Compound & Space group & Method & Formation energy [eV/atom] & experimental value \\
\hline
AgGaS2 & P-6m2 & PBE+D3(BJ) & -0.15 & AgGaS2 (I-42d): formation enthalpy -302.8 kJ/mol, or -0.7846 eV/atom (298 K, EMF) \\